First-principles data

compound	space group	case	functional	mean distance to the nearest neighbour [Å]	shortest distance from Ba to its first shell of neighbours [Å]	longest distance from Ba to its first shell of neighbours [Å]
Ba₃Ge₄	Cmmm, #65	-1.5% equibiaxial strain in (001), other strain components zero	r2SCAN	2.903	3.260	3.881